{"compound": "vacancy-ordered double perovskite Rb2ZrCl6", "space_group": "Fm-3m", "system": "neutral rubidium vacancy defect, 36 atoms per supercell", "method": "DFT (r2SCAN)", "remark": "doubtful", "net spin moment of the cell [μB]": 1}
{"compound": "YMnGeO5", "space_group": "P-1", "system": "neutral manganese-on-germanium antisite defect, 32 atoms per supercell", "method": "DFT (PBEsol)", "net spin moment of the cell [μB]": 5, "largest spin moment on one atom [μB]": 3.237}
{"compound": "monoclinic GdNbO4", "system": "substitutional tantalum on the gadolinium site, 1 out of 4", "method": "DFT (PBEsol)", "remark": "doubtful", "net spin moment of the cell [μB]": 19.74, "largest spin moment on one atom [μB]": 6.764}
{"compound": "NaSrVF6", "space_group": "P312", "system": "neutral strontium self-interstitial, 27 atoms per supercell", "method": "DFT (r2SCAN)", "net spin moment of the cell [μB]": 8, "largest spin moment on one atom [μB]": 2.195}
{"compound": "MgMnIn4S8", "space_group": "R3m", "system": "substitutional phosphorus on the sulfur site (next to 3 In and 1 Mg), 1 out of 16", "method": "r²SCAN+rVV10", "remark": "not the ground state", "net spin moment of the cell [μB]": 9, "largest spin moment on one atom [μB]": 4.323}
{"compound": "Na2SO3", "space_group": "P-3", "system": "neutral Na vacancy (site 3 of 3), 36-atom cell", "method": "mBEEF", "net spin moment of the cell [μB]": 1, "largest spin moment on one atom [μB]": 0.218}
{"compound": "InCrBF6", "space_group": "P1", "system": "O substituting for F (site 4 of 6), 16.7% O", "method": "r²SCAN+rVV10", "net spin moment of the cell [μB]": 3, "largest spin moment on one atom [μB]": 2.643}
{"compound": "PtBr2I2", "space_group": "C2/m", "system": "substitutional chromium on the platinum site, 1 out of 5", "method": "r²SCAN+D3(BJ)", "remark": "doubtful: the moment doesn't fit the electron count, so bands are partly filled on this k-mesh", "net spin moment of the cell [μB]": 2.59, "largest spin moment on one atom [μB]": 2.970}
{"compound": "CaZnAsCl", "system": "substitutional tellurium on the chlorine site in a sheet, 1 out of 8", "method": "DFT-LDA", "remark": "doubtful", "net spin moment of the cell [μB]": 0.000, "largest spin moment on one atom [μB]": 0.000}
{"compound": "MgCd2STe2", "space_group": "P3m1", "system": "substitutional indium on the cadmium site (next to 3 S and 1 Te), 1 out of 8", "method": "DFT-LDA", "remark": "doubtful", "net spin moment of the cell [μB]": 0.000, "largest spin moment on one atom [μB]": 0.000}
{"compound": "Cs2HfBrI5", "space_group": "I4mm", "system": "neutral hafnium self-interstitial, 36 atoms per supercell", "method": "AM05", "net spin moment of the cell [μB]": 2, "largest spin moment on one atom [μB]": 0.990}
{"compound": "AlICl6", "space_group": "P21", "system": "substitutional tellurium on the iodine site, 1 out of 6", "method": "r²SCAN+D3(BJ)", "net spin moment of the cell [μB]": 1, "largest spin moment on one atom [μB]": 0.330}
{"compound": "Ba2LaRuO6", "space_group": "P-1", "system": "substitutional zirconium on the ruthenium site, 1 out of 4", "method": "DFT (PBEsol)", "remark": "not the ground state", "net spin moment of the cell [μB]": 8, "largest spin moment on one atom [μB]": 1.456}
{"compound": "RbVN2", "space_group": "Fd-3m", "system": "neutral vanadium vacancy defect, 32 atoms per supercell", "method": "DFT (r2SCAN)", "remark": "doubtful", "net spin moment of the cell [μB]": 4.994, "largest spin moment on one atom [μB]": 0.437}
{"compound": "La2PoH4", "space_group": "R-3m", "system": "neutral H vacancy (6-fold site), 49-atom cell", "method": "N12", "net spin moment of the cell [μB]": 1, "largest spin moment on one atom [μB]": 0.087}
{"compound": "Ca3Al2O6", "space_group": "I4/mmm", "system": "substitutional phosphorus on the oxygen site (next to 1 Al), 1 out of 30", "method": "DFT (PBEsol)", "net spin moment of the cell [μB]": 1, "largest spin moment on one atom [μB]": 0.372}
{"compound": "monoclinic ZrO2", "system": "substitutional antimony on the zirconium site, 1 out of 16", "method": "DFT (r2SCAN)", "net spin moment of the cell [μB]": 1, "largest spin moment on one atom [μB]": 0.190}
{"compound": "CdZn2Se3", "space_group": "P3m1", "system": "substitutional antimony on the cadmium site, 1 out of 4", "method": "DFT (PBEsol)", "remark": "doubtful: the moment doesn't fit the electron count, so bands are partly filled on this k-mesh", "net spin moment of the cell [μB]": 0.888, "largest spin moment on one atom [μB]": 0.179}
{"compound": "3R-InSe", "system": "substitutional lithium on the selenium site (site 1 of 2), 1 out of 14", "method": "DFT (PBEsol)", "remark": "doubtful", "net spin moment of the cell [μB]": 0.000, "largest spin moment on one atom [μB]": 0.000}
{"compound": "InGa3Al3P7", "space_group": "R3m", "system": "neutral phosphorus vacancy defect (site 3 of 7), 42 atoms per supercell", "method": "r²SCAN+rVV10", "net spin moment of the cell [μB]": 1, "largest spin moment on one atom [μB]": 0.089}
{"compound": "ScAl2B3N6", "space_group": "Cm", "system": "substitutional oxygen on the nitrogen site (site 3 of 6), 5.56% O doping", "method": "rev-vdW-DF2", "net spin moment of the cell [μB]": 0.998, "largest spin moment on one atom [μB]": 0.209}
{"compound": "ordered Hf0.5Ti0.5FeIrGa", "space_group": "P-4m2", "system": "substitutional silicon on the gallium site (site 1 of 2), 1 out of 8", "method": "DFT (r2SCAN)", "remark": "doubtful", "net spin moment of the cell [μB]": 0.463, "largest spin moment on one atom [μB]": 1.193}
{"compound": "MgZn6S7", "space_group": "R3m", "system": "neutral zinc vacancy defect (site 4 of 6), 42 atoms per supercell", "method": "DFT-LDA", "remark": "doubtful", "net spin moment of the cell [μB]": 0.379, "largest spin moment on one atom [μB]": 0.086}
{"compound": "ordered CuIn0.5Al0.5O2", "space_group": "Pmma", "system": "neutral indium vacancy defect, 32 atoms per supercell", "method": "AM05", "net spin moment of the cell [μB]": 2.997, "largest spin moment on one atom [μB]": 0.313}
{"compound": "In3Ga2AlN6", "space_group": "R3", "system": "substitutional lead on the gallium site (site 1 of 2), 1 out of 4", "method": "SCAN+rVV10", "net spin moment of the cell [μB]": 0.906, "largest spin moment on one atom [μB]": 0.179}
{"compound": "LaHfNO2", "space_group": "I212121", "system": "neutral hafnium vacancy defect, 30 atoms per supercell", "method": "optPBE-vdW", "remark": "doubtful: the moment doesn't fit the electron count, so bands are partly filled on this k-mesh", "net spin moment of the cell [μB]": 1.489, "largest spin moment on one atom [μB]": 0.686}
{"compound": "In2PSb", "space_group": "Pm", "system": "neutral P vacancy (site 2 of 3), 24-atom cell", "method": "DFT-LDA", "remark": "doubtful", "net spin moment of the cell [μB]": 0.226, "largest spin moment on one atom [μB]": 0.039}
{"compound": "ordered CdSe0.5Te0.5", "space_group": "Cm", "system": "substitutional bismuth on the selenium site (site 4 of 4), 1 out of 8", "method": "DFT (PBEsol)", "remark": "doubtful: the moment doesn't fit the electron count, so bands are partly filled on this k-mesh", "net spin moment of the cell [μB]": 0.557, "largest spin moment on one atom [μB]": 0.141}
{"compound": "β-SeO2", "system": "substitutional niobium on the selenium site (site 1 of 2), 1 out of 8", "method": "DFT (PBEsol)", "net spin moment of the cell [μB]": 1, "largest spin moment on one atom [μB]": 0.952}
{"compound": "Ta4Nb3N7", "space_group": "P-6m2", "system": "substitutional carbon on the nitrogen site (site 4 of 4), 3.57% C doping", "method": "hybrid DFT (HSE06)", "remark": "doubtful", "net spin moment of the cell [μB]": 0.000, "largest spin moment on one atom [μB]": 0.000}
{"compound": "K2BaCuN6O12", "space_group": "Fmmm", "system": "neutral potassium vacancy defect, 44 atoms per supercell", "method": "DFT (r2SCAN)", "net spin moment of the cell [μB]": 3, "largest spin moment on one atom [μB]": 0.656}
{"compound": "Rh7Co", "space_group": "Fm-3m", "system": "substitutional silver on the rhodium site (next to 12 Rh), 1 out of 28", "method": "hybrid DFT (HSE06)", "remark": "not the ground state; doubtful", "net spin moment of the cell [μB]": 15.8}